Calculated properties

Q: What does r2SCAN+rVV10 give for Ga3OCl5 in P-1, #2?
A: The compression modulus is 13 GPa.

Task: estimate the r2SCAN result for Na2ZnF4 in Pbam, #55.
Answer: compression modulus 62 GPa

Task: estimate the r2SCAN result for Sn5TeS4 in Cmc2_1, #36.
Answer: compression modulus 21 GPa

Task: estimate the r2SCAN+rVV10 result for zirconium(IV) molybdate (ZrMo2O8) in C2/m, #12.
Answer: compression modulus 31 GPa
In the lab, it shows a bulk modulus of 19.1 GPa (δ).

Task: estimate the r2SCAN result for Co3TiO8 in Immm, #71.
Answer: compression modulus 257 GPa

Q: What does r2SCAN give for Mn4N3 in I4/mmm, #139?
A: The compression modulus is 140 GPa.

Q: What does r2SCAN+rVV10 give for Th3As2Se in Immm?
A: The compression modulus is 108 GPa.

Q: What does r2SCAN give for CdSiP2 in I-42d?
A: The compression modulus is 83 GPa.
When CdSiP2 (I-42d) is measured, the bulk modulus is 97 GPa (chalcopyrite).